Simulation summary

the reaction SiHCl3* → SiHCl2* + Cl* on Ru/Si-terminated CsCl-type RuSi(110) with 16.5 Ru per nm² preadsorbed (0.97 nm² cell) was studied in harmonic transition-state theory on RPBE//rev-vdW-DF2 (remark: the surface itself rearranges; the program warned about an electronic state; an adsorbed state may be short-lived; the saddle is mainly another motion than the bond's breaking; further bonds break past the saddle), where its log10 of the reverse rate constant in s⁻¹ at 300 °C, per site at unit coverages equals -8.5.